Calculated properties

Crystal & Case & Functional & Remark & Result \\
\hline
ligand exchange between Ga(C$_{2}$H$_{5}$)$_{3}$ and SiH$_{3}$N(CH$_{3}$)$_{2}$ to give Ga(N(CH$_{3}$)$_{2}$)(C$_{2}$H$_{5}$)$_{2}$ and SiH$_{3}$CH$_{2}$CH$_{3}$ in the gas phase & - & ωB97M-V//ωB97X-D3(BJ) & - & Eckart-barrier tunneling enhancement factor at the highest saddle point at 100 °C 1; Eckart-barrier tunneling enhancement factor at the highest saddle point at 200 °C 1; Eckart-barrier tunneling enhancement factor at the highest saddle point at 300 °C 1; Eckart-barrier tunneling enhancement factor at the highest saddle point at 400 °C 1 \\
gas-phase ligand exchange MoCp2Cl2 + Si2H6 → MoHCp2Cl + SiH3SiH2Cl & - & ωB97M-V//ωB97X-D3(BJ) & - & Eckart-barrier tunneling enhancement factor at the highest saddle point at 100 °C 1; Eckart-barrier tunneling enhancement factor at the highest saddle point at 200 °C 1; Eckart-barrier tunneling enhancement factor at the highest saddle point at 300 °C 1; Eckart-barrier tunneling enhancement factor at the highest saddle point at 400 °C 1 \\
Al(CH$_{3}$)$_{2}$Cl + HN(CH$_{3}$)$_{2}$ → Al(N(CH$_{3}$)$_{2}$)(CH$_{3}$)Cl + CH$_{4}$ (protonolysis, gas phase) & - & ωB97M-V//ωB97X-D3(BJ) & - & Eckart-barrier tunneling enhancement factor at the highest saddle point at 100 °C 2.8; Eckart-barrier tunneling enhancement factor at the highest saddle point at 200 °C 1.9; Eckart-barrier tunneling enhancement factor at the highest saddle point at 300 °C 1.6; Eckart-barrier tunneling enhancement factor at the highest saddle point at 400 °C 1.4 \\
formation of Ta(SiH$_{3}$NC(CH$_{3}$)$_{3}$)(N(CH$_{3}$)$_{2}$)3(SiH$_{3}$) from Ta((CH$_{3}$)$_{3}$CN)(N(CH$_{3}$)$_{2}$)3 and Si$_{2}$H$_{6}$ in the gas phase & - & ωB97M-V//ωB97X-D3(BJ) & - & Eckart-barrier tunneling enhancement factor at the highest saddle point at 100 °C 1; Eckart-barrier tunneling enhancement factor at the highest saddle point at 200 °C 1; Eckart-barrier tunneling enhancement factor at the highest saddle point at 300 °C 1; Eckart-barrier tunneling enhancement factor at the highest saddle point at 400 °C 1 \\
SiH$_{2}$Cl$_{2}$ + PH$_{3}$ → PH$_{2}$SiH$_{2}$Cl + HCl (gas-phase protonolysis) & - & ωB97M-V//ωB97X-D3(BJ) & - & Eckart-barrier tunneling enhancement factor at the highest saddle point at 100 °C 2; Eckart-barrier tunneling enhancement factor at the highest saddle point at 200 °C 1.5; Eckart-barrier tunneling enhancement factor at the highest saddle point at 300 °C 1.3; Eckart-barrier tunneling enhancement factor at the highest saddle point at 400 °C 1.2 \\
gas-phase reaction CoCp2 + Si(OH)3(Si(OH)3) → Co(Si(OH)3)Cp + Si(OH)3(cyclo[CHCHCHCHCH]) & second reactant: a molecular model of an oxygen vacancy, which is an Si-Si bond; surface modeled: silica & ωB97M-V//ωB97X-D3(BJ) & another of the model's groups binds in the highest saddle, which may lie too low & Eckart tunneling factor at the highest transition state (100 °C, doublet path) 1; Eckart tunneling factor at the highest transition state (200 °C, doublet path) 1; Eckart tunneling factor at the highest transition state (300 °C, doublet path) 1; Eckart tunneling factor at the highest transition state (400 °C, doublet path) 1 \\
vapor-phase protonolysis Rh(C5H4Et)(CO)2 + CH$_{3}$OH → Rh(CH$_{3}$O)(CO)$_{2}$ + C5H5Et & EtCpH: 1-ethylcyclopentadiene & ωB97M-V//ωB97X-D3(BJ) & - & Eckart-barrier tunneling enhancement factor at the highest saddle point at 100 °C 1; Eckart-barrier tunneling enhancement factor at the highest saddle point at 200 °C 1; Eckart-barrier tunneling enhancement factor at the highest saddle point at 300 °C 1; Eckart-barrier tunneling enhancement factor at the highest saddle point at 400 °C 1 \\
gas-phase abstraction Ru(PhEt)(chd) + F → Ru(cyclo[C(CH2CH2)CHCHCHCHCH])(chd) + HF & PhEt: ethylbenzene, chd: 1,3-cyclohexadiene & ωB97M-V//ωB97X-D3(BJ) & - & Eckart-barrier tunneling enhancement factor at the highest saddle point at 100 °C 1; Eckart-barrier tunneling enhancement factor at the highest saddle point at 200 °C 1; Eckart-barrier tunneling enhancement factor at the highest saddle point at 300 °C 1; Eckart-barrier tunneling enhancement factor at the highest saddle point at 400 °C 1 \\
In(CH$_{3}$)$_{3}$ + (CH$_{3}$)$_{3}$CNH$_{2}$ → In((CH$_{3}$)$_{3}$CNH)(CH$_{3}$)$_{2}$ + CH$_{4}$ (protonolysis, gas phase) & - & ωB97M-V//ωB97X-D3(BJ) & - & Eckart-barrier tunneling enhancement factor at the highest saddle point at 100 °C 7.9; Eckart-barrier tunneling enhancement factor at the highest saddle point at 200 °C 3.2; Eckart-barrier tunneling enhancement factor at the highest saddle point at 300 °C 2.1; Eckart-barrier tunneling enhancement factor at the highest saddle point at 400 °C 1.7 \\
gas-phase ligand exchange between SiH$_{2}$(OCH$_{3}$)$_{2}$ and AlH$_{3}$ to form SiH$_{3}$OCH$_{3}$ and AlH$_{2}$(CH$_{3}$O) & - & ωB97M-V//ωB97X-D3(BJ) & - & Eckart-barrier tunneling enhancement factor at the highest saddle point at 100 °C 1; Eckart-barrier tunneling enhancement factor at the highest saddle point at 200 °C 1; Eckart-barrier tunneling enhancement factor at the highest saddle point at 300 °C 1; Eckart-barrier tunneling enhancement factor at the highest saddle point at 400 °C 1 \\
protolytic elimination of HCl from AlCl3 + HBr to form AlBrCl2 in the gas phase & - & ωB97M-V//ωB97X-D3(BJ) & - & Eckart-barrier tunneling enhancement factor at the highest saddle point at 100 °C 1; Eckart-barrier tunneling enhancement factor at the highest saddle point at 200 °C 1; Eckart-barrier tunneling enhancement factor at the highest saddle point at 300 °C 1; Eckart-barrier tunneling enhancement factor at the highest saddle point at 400 °C 1 \\
the gas-phase silylation Cu(acac)2 + SiH2Cl2 → Cu(SiHCl2)(acac) + Hacac & Hacac: acetylacetone (enol), acac: acetylacetonate & ωB97M-V//ωB97X-D3(BJ) & - & Eckart-barrier tunneling enhancement factor at the highest saddle point at 100 °C 3.4; Eckart-barrier tunneling enhancement factor at the highest saddle point at 200 °C 2.1; Eckart-barrier tunneling enhancement factor at the highest saddle point at 300 °C 1.7; Eckart-barrier tunneling enhancement factor at the highest saddle point at 400 °C 1.4 \\
gas-phase abstraction Sc(acac)3 + H → Sc(CH3C(O)CHC(CH2)O)(acac)2 + H2 & acac: acetylacetonate & ωB97M-V//ωB97X-D3(BJ) & - & Eckart-barrier tunneling enhancement factor at the highest saddle point at 100 °C 4.7; Eckart-barrier tunneling enhancement factor at the highest saddle point at 200 °C 2.5; Eckart-barrier tunneling enhancement factor at the highest saddle point at 300 °C 1.9; Eckart-barrier tunneling enhancement factor at the highest saddle point at 400 °C 1.6 \\
InH$_{2}$F + H$_{2}$ → InH$_{3}$ + HF (gas-phase protonolysis) & - & ωB97M-V//ωB97X-D3(BJ) & - & Eckart-barrier tunneling enhancement factor at the highest saddle point at 100 °C 1.9; Eckart-barrier tunneling enhancement factor at the highest saddle point at 200 °C 1.5; Eckart-barrier tunneling enhancement factor at the highest saddle point at 300 °C 1.3; Eckart-barrier tunneling enhancement factor at the highest saddle point at 400 °C 1.2 \\
the gas-phase insertion SiH2I2 + SiHCl → SiH2ISiHClI & - & ωB97M-V//ωB97X-D3(BJ) & - & Eckart-barrier tunneling enhancement factor at the highest saddle point at 100 °C 1; Eckart-barrier tunneling enhancement factor at the highest saddle point at 200 °C 1; Eckart-barrier tunneling enhancement factor at the highest saddle point at 300 °C 1; Eckart-barrier tunneling enhancement factor at the highest saddle point at 400 °C 1 \\
gas-phase reaction MoH2Cp2 + Si(OCH3)(OSiH3)3 → MoH(OSi(OSiH3)3)Cp2 + CH4 & second reactant: a molecular model of a methoxy group; surface modeled: silica & ωB97M-V//ωB97X-D3(BJ) & - & Eckart-barrier tunneling enhancement factor at the highest saddle point at 100 °C 2.6; Eckart-barrier tunneling enhancement factor at the highest saddle point at 200 °C 1.7; Eckart-barrier tunneling enhancement factor at the highest saddle point at 300 °C 1.4; Eckart-barrier tunneling enhancement factor at the highest saddle point at 400 °C 1.3 \\
gas-phase ligand exchange between Ti(CH$_{3}$)Cl$_{3}$ and Zn(C$_{2}$H$_{5}$)$_{2}$ to form Ti(C$_{2}$H$_{5}$)(CH$_{3}$)Cl$_{2}$ and Zn(C$_{2}$H$_{5}$)Cl & - & ωB97M-V//ωB97X-D3(BJ) & - & Eckart-barrier tunneling enhancement factor at the highest saddle point at 100 °C 1; Eckart-barrier tunneling enhancement factor at the highest saddle point at 200 °C 1; Eckart-barrier tunneling enhancement factor at the highest saddle point at 300 °C 1; Eckart-barrier tunneling enhancement factor at the highest saddle point at 400 °C 1 \\
gas-phase oxidative-addition pathway from CoCl$_{2}$ + CH$_{3}$OH to CoH(CH$_{3}$O)Cl$_{2}$ & - & ωB97M-V//ωB97X-D3(BJ) & - & Eckart tunneling factor at the highest transition state (100 °C, doublet path) 1.8; Eckart tunneling factor at the highest transition state (200 °C, doublet path) 1.4; Eckart tunneling factor at the highest transition state (300 °C, doublet path) 1.3; Eckart tunneling factor at the highest transition state (400 °C, doublet path) 1.2 \\
Pt(CH$_{3}$)$_{2}$(CO)$_{2}$ + CH$_{3}$OH → Pt(CH$_{3}$O)(CH$_{3}$)(CO)$_{2}$ + CH$_{4}$ (gas-phase protonolysis) & - & ωB97M-V//ωB97X-D3(BJ) & - & Eckart-barrier tunneling enhancement factor at the highest saddle point at 100 °C 5.7; Eckart-barrier tunneling enhancement factor at the highest saddle point at 200 °C 2.6; Eckart-barrier tunneling enhancement factor at the highest saddle point at 300 °C 1.8; Eckart-barrier tunneling enhancement factor at the highest saddle point at 400 °C 1.5 \\
gas-phase protolysis SiH(N(CH3)2)3 + PH3 → CH3N(CH3)SiH(PH2)N(CH3)CH3 + HN(CH3)2 & - & ωB97M-V//ωB97X-D3(BJ) & - & Eckart-barrier tunneling enhancement factor at the highest saddle point at 100 °C 1; Eckart-barrier tunneling enhancement factor at the highest saddle point at 200 °C 1; Eckart-barrier tunneling enhancement factor at the highest saddle point at 300 °C 1; Eckart-barrier tunneling enhancement factor at the highest saddle point at 400 °C 1 \\
Ti(OH)$_{3}$Br + H$_{2}$O → Ti(OH)$_{4}$ + HBr (gas-phase protonolysis) & - & ωB97M-V//ωB97X-D3(BJ) & - & Eckart-barrier tunneling enhancement factor at the highest saddle point at 100 °C 1; Eckart-barrier tunneling enhancement factor at the highest saddle point at 200 °C 1; Eckart-barrier tunneling enhancement factor at the highest saddle point at 300 °C 1; Eckart-barrier tunneling enhancement factor at the highest saddle point at 400 °C 1 \\
the gas-phase insertion SiF4 + SiF2 → SiF3SiF3 & - & ωB97M-V//ωB97X-D3(BJ) & - & Eckart-barrier tunneling enhancement factor at the highest saddle point at 100 °C 1; Eckart-barrier tunneling enhancement factor at the highest saddle point at 200 °C 1; Eckart-barrier tunneling enhancement factor at the highest saddle point at 300 °C 1; Eckart-barrier tunneling enhancement factor at the highest saddle point at 400 °C 1 \\
vapor-phase conversion of SiCl(CH$_{3}$)$_{3}$ and NH$_{2}$ into SiCl(CH$_{2}$)(CH$_{3}$)$_{2}$ and NH$_{3}$ by an abstraction mechanism & - & ωB97M-V//ωB97X-D3(BJ) & - & Eckart-barrier tunneling enhancement factor at the highest saddle point at 100 °C 9.8; Eckart-barrier tunneling enhancement factor at the highest saddle point at 200 °C 3.9; Eckart-barrier tunneling enhancement factor at the highest saddle point at 300 °C 2.5; Eckart-barrier tunneling enhancement factor at the highest saddle point at 400 °C 2 \\
gas-phase oxidative-addition pathway from Pt(CH$_{3}$)$_{2}$(CO) + SiH$_{2}$Cl$_{2}$ to Pt(SiH$_{2}$Cl)(CH$_{3}$)$_{2}$Cl(CO) & - & ωB97M-V//ωB97X-D3(BJ) & - & Eckart-barrier tunneling enhancement factor at the highest saddle point at 100 °C 1; Eckart-barrier tunneling enhancement factor at the highest saddle point at 200 °C 1; Eckart-barrier tunneling enhancement factor at the highest saddle point at 300 °C 1; Eckart-barrier tunneling enhancement factor at the highest saddle point at 400 °C 1 \\
homogeneous gas-phase step Cu(Me-amd) + CH$_{3}$ ⟶ Cu(CH$_{3}$NC(CH$_{2}$)NCH$_{3}$) + CH$_{4}$, with Me-amd = N,N'-dimethylacetamidinate & Me-amd: N,N'-dimethylacetamidinate & ωB97M-V//ωB97X-D3(BJ) & - & Eckart-barrier tunneling enhancement factor at the highest saddle point at 100 °C 9.4; Eckart-barrier tunneling enhancement factor at the highest saddle point at 200 °C 3.7; Eckart-barrier tunneling enhancement factor at the highest saddle point at 300 °C 2.4; Eckart-barrier tunneling enhancement factor at the highest saddle point at 400 °C 1.9 \\
gas-phase addition step W((CH$_{3}$)$_{3}$CN)2(N(CH$_{3}$)$_{2}$)2 + CH$_{3}$OH → W((CH$_{3}$)$_{3}$CNH)((CH$_{3}$)$_{3}$CN)(N(CH$_{3}$)$_{2}$)2(CH$_{3}$O) & - & ωB97M-V//ωB97X-D3(BJ) & - & Eckart-barrier tunneling enhancement factor at the highest saddle point at 100 °C 3; Eckart-barrier tunneling enhancement factor at the highest saddle point at 200 °C 1.9; Eckart-barrier tunneling enhancement factor at the highest saddle point at 300 °C 1.6; Eckart-barrier tunneling enhancement factor at the highest saddle point at 400 °C 1.4 \\
Ta(CH$_{3}$)$_{3}$Cl$_{2}$ + GeH$_{2}$ → Ta(GeH$_{2}$CH$_{3}$)(CH$_{3}$)$_{2}$Cl$_{2}$ (insertion, gas phase) & - & ωB97M-V//ωB97X-D3(BJ) & - & Eckart-barrier tunneling enhancement factor at the highest saddle point at 100 °C 1; Eckart-barrier tunneling enhancement factor at the highest saddle point at 200 °C 1; Eckart-barrier tunneling enhancement factor at the highest saddle point at 300 °C 1; Eckart-barrier tunneling enhancement factor at the highest saddle point at 400 °C 1 \\
gas-phase ligand exchange between MoO$_{2}$F$_{2}$ and SiH(CH$_{3}$)$_{3}$ to form MoH(O)$_{2}$F and SiF(CH$_{3}$)$_{3}$ & - & ωB97M-V//ωB97X-D3(BJ) & - & Eckart-barrier tunneling enhancement factor at the highest saddle point at 100 °C 1; Eckart-barrier tunneling enhancement factor at the highest saddle point at 200 °C 1; Eckart-barrier tunneling enhancement factor at the highest saddle point at 300 °C 1; Eckart-barrier tunneling enhancement factor at the highest saddle point at 400 °C 1 \\
gas-phase chlorination of molybdenocene dihydride by TiCl$_{4}$ to Cp2Mo(H)Cl, with TiHCl$_{3}$ as coproduct & - & ωB97M-V//ωB97X-D3(BJ) & - & Eckart-barrier tunneling enhancement factor at the highest saddle point at 100 °C 1; Eckart-barrier tunneling enhancement factor at the highest saddle point at 200 °C 1; Eckart-barrier tunneling enhancement factor at the highest saddle point at 300 °C 1; Eckart-barrier tunneling enhancement factor at the highest saddle point at 400 °C 1 \\
gas-phase abstraction pathway from Nb(CH$_{3}$O)$_{5}$ + O to Nb(CH$_{3}$O)$_{4}$(HCHO) + OH & - & ωB97M-V//ωB97X-D3(BJ) & - & Eckart-barrier tunneling enhancement factor at the highest saddle point at 100 °C 1; Eckart-barrier tunneling enhancement factor at the highest saddle point at 200 °C 1; Eckart-barrier tunneling enhancement factor at the highest saddle point at 300 °C 1; Eckart-barrier tunneling enhancement factor at the highest saddle point at 400 °C 1 \\
gas-phase oxidative-addition pathway from IrH(CO)$_{3}$ + Si$_{2}$H$_{6}$ to IrH(SiH$_{3}$)$_{2}$(CO)$_{3}$ & - & ωB97M-V//ωB97X-D3(BJ) & - & Eckart-barrier tunneling enhancement factor at the highest saddle point at 100 °C 1; Eckart-barrier tunneling enhancement factor at the highest saddle point at 200 °C 1; Eckart-barrier tunneling enhancement factor at the highest saddle point at 300 °C 1; Eckart-barrier tunneling enhancement factor at the highest saddle point at 400 °C 1 \\
gas-phase ligand exchange Co(EtCp)2 + AlH3 → CoH(EtCp) + AlH2(EtCp) & - & ωB97M-V//ωB97X-D3(BJ) & - & Eckart transmission coefficient κ of the highest transition state at 100 °C on the quartet path 1; Eckart transmission coefficient κ of the highest transition state at 200 °C on the quartet path 1; Eckart transmission coefficient κ of the highest transition state at 300 °C on the quartet path 1; Eckart transmission coefficient κ of the highest transition state at 400 °C on the quartet path 1 \\